First-principles data

Bis(ethylcyclopentadienyl)ruthenium adsorbed on a full inhibitor layer of 3-hexyne (bound by hexyne → C6H9* + ½ H2; 3.4 per nm²) on W(110) (clean surface) (1.48 nm² periodic slab model) was studied in transition-state theory on rev-vdW-DF2//r²SCAN+rVV10 (remark: not checked against measurements; with estimated vibrations), where its Arrhenius activation energy of molecular desorption (250 °C) equals 0.56 eV, its log10 of the rate constant of molecular desorption in s⁻¹ (150 °C) equals 11.5 and its log10 of the rate constant of molecular desorption in s⁻¹ (250 °C) equals 12.9.